PW6B95-D3(BJ)//ωB97X-D3(BJ) predicts that the gas-phase protolysis SiBr2F2 + HF → SiBrF3 + HBr has a reaction enthalpy at 298 K of -61.5 kJ/mol. r2SCAN-D4//ωB97X-D3(BJ) gives the gas-phase ligand exchange Co(EtCp)2 + AlH3 → CoH(EtCp) + AlH2(EtCp) (remark: not checked against measurements) a reaction enthalpy at 298 K of 116.2 kJ/mol.